First-principles data

[DFT (LDA)] orthorhombic AlAsGaIn2P3 in Amm2, neutral Al_In center, vs. pure elements, 32 atoms/cell (remark: doubtful: it includes the strain energy of another functional's geometry): ΔE_f = -0.56 eV
[DFT-PBE] monoclinic GaIn2N4Y in Cm, neutral V_Ga center, vs. pure elements, 32 atoms/cell: ΔE_f = 6.36 eV
[SevenNet-l3i5 (machine-learned potential)] monoclinic S3Se2Zn5 in Cm, neutral V_S center (site 3 of 3), vs. pure elements, 30 atoms/cell: ΔE_f = 3.88 eV
[DFT-r2SCAN] WZr3S2Se6 in P3m1, neutral Se vacancy (site 6 of 6), 36-atom cell, from the pure elements (remark: doubtful: it includes the strain energy of another functional's geometry): ΔE_f = 2.55 eV